Computed values

Task: estimate the r²SCAN ΔSCF on r²SCAN+rVV10 geometries result for a surface Hf atom (bonded to 3 O and 3 F, and to O of the adsorbate; 2.7 Å below the adsorbate-free surface's top heavy atom) beside intact adsorbed EtOH on a-HfO$_{2}$ (6.7 F/nm²) (adsorption density 0.84 nm⁻²) (remark: its lab check passed, but had no case like this; one small patch, and a learned potential made the glass; the surface is metastable, as it has a lower form; a bond of the surface opens; less sure for a transition metal in a compound).
Answer: Hf 4f7/2 binding energy shift relative to the substrate peak 0.68 eV, initial-state contribution to the substrate-referenced hafnium 4f7/2 binding-energy shift 0.46 eV and Hf 4f7/2 core-level shift from the substrate line (final-state part only) 0.22 eV